Calculated properties

## RbSn<sub>3</sub> in P6<sub>3</sub>/mmc, (0001) surface, 8.1 Å thin film
DFT-PBEsol results
surface energy γ: 0.26 J/m2

## WSiC<sub>2</sub> in P3m1, (11-20) surface, 6.2 Å thin film
DFT-PBE results
surface energy γ: 1.94 J/m2